First-principles data

## PtNi2, (001) film, about 12 Å thick ({110} on the underlying cubic axes)
DFT-r2SCAN results
work function: 4.36 eV